First-principles data

We ran r2SCAN meta-GGA on Ca2FeO4 (Cmce) (remark: the magnetic order is undecided) and found that its magnetic moment per atom is 0.53 μ_B/atom.
When FTl-I is calculated with optB86b-vdW, the magnetic moment per atom is 0.00 μ_B/atom.
We ran r2SCAN meta-GGA on O12S3Sc2 (R-3c) and found that its magnetic moment per atom is 0.00 μ_B/atom.
When ordered PdI0.5Br0.5Cl (P1) is calculated with r2SCAN+rVV10, the magnetic moment per atom is 0.00 μ_B/atom.
When B2CuLiNi2 (P6_2) is calculated with r2SCAN meta-GGA, the magnetic moment per atom is 0.00 μ_B/atom.
We ran r2SCAN meta-GGA on K2MnSe4 (I-42d) and found that its magnetic moment per atom is 0.00 μ_B/atom.
We ran r2SCAN+U on Ca3WO6 (R3) and found that its magnetic moment per atom is 0.00 μ_B/atom.
When Cs3NaMo2O8 (P-3m1) is calculated with HSE06 hybrid DFT, the magnetic moment per atom is 0.00 μ_B/atom.